Computed values

crystal  symmetry  system  method  result
orthorhombic TiY2O5  -  Ta on the Ti site  the study of a defect in HSE06 (with r2SCAN's lattice and size correction)  HSE06 donor ionization energy 0.79 eV; acceptor transition level of the defect above the valence band maximum (HSE06) 5.11 eV; min(ET − EV, EC − ET) for the deepest defect level in HSE06 0.79 eV
orthorhombic RhNdO3  Pnma  -  r2SCAN+rVV10  mean atomic volume 11.9 A^3/atom
rhombohedral VK2Te3O12  R-3m  -  r2SCAN+rVV10, without spin-orbit coupling, averaged at 300 K, over all directions  avg. mh* 10.42 mₑ
monoclinic Nb2LiS4  C2/m  (103) surface  r2SCAN+rVV10  surface energy per unit area 0.43 J m-2
trigonal Rh2HoP2  P-3m1  -  r2SCAN  modulus of rigidity (G) 68 GPa; elastic modulus 177 GPa
rhombohedral Hf3C2Sb2  R-3m  -  r2SCAN  mean atomic volume 19.1 A^3/atom
triclinic Hf6BaCsN9  P1  -  r2SCAN  mass density 9.37 g cm⁻³; cohesive energy per atom 6.60 eV per atom
cubic Fe3CuSr4O12  Im-3m  -  r2SCAN  net magnetic moment μ 0.47 Bohr magnetons per atom
monoclinic ordered InAs0.6P0.4  C2  -  the study of doping limits (r2SCAN, against HSE06's band edges)  p-type doping limit relative to the valence band maximum -0.50 eV; upper limit of the Fermi level under n-type doping, measured down from the CBM -1.16 eV
monoclinic BiIn3Se  P21/m  -  HSE06 with spin-orbit coupling  Eg(HSE06) − Eg(HSE06+SOC) 0.00 eV
rhombohedral BeK4P2  R-3m  -  r2SCAN  formation enthalpy -0.52 eV per atom
orthorhombic LaAsS  Pnma  -  r2SCAN  mass density 5.60 g cm⁻³; energy above the lowest-energy combination of other phases -95 meV/atom; cohesive energy per atom 5.16 eV per atom